Simulation summary

compound & space group & case & theory & result \\
\hline
Bi$_2$Ge$_2$O$_7$ & C2/m, monoclinic & fixed Bi$_2$Si$_2$O$_7$ cell & HSE06 & average nearest-neighbor distance ⟨d$_{NN}$⟩ 1.824 Å; average distance from the Ge site to its 4 nearest neighbors 1.729 Å \\
Mg$_2$Ag$_6$B & Fm$\bar{3}$m, cubic & fixed Mg$_2$Pt$_6$B cell & r2SCAN & average nearest-neighbor distance ⟨d$_{NN}$⟩ 2.267 Å; mean radius of the first coordination shell around the silver site 2.098 Å \\
Co$_2$NbSi$_2$ & I4/mmm, tetragonal & (100) plane strained biaxially by +2.4%, remaining dimensions unchanged & r2SCAN & average nearest-neighbor distance ⟨d$_{NN}$⟩ 2.348 Å; minimum first-shell coordination distance d$_{min}$ of Si 2.226 Å; maximum distance from Si to its first-shell neighbors 2.379 Å \\
SrMgAu2Si2 & P-3m1 & on the lattice of SrMgCu2Si2 & r2SCAN & average nearest-neighbor distance ⟨d$_{NN}$⟩ 2.598 Å; average distance from the Au site to its 7 nearest neighbors 2.647 Å \\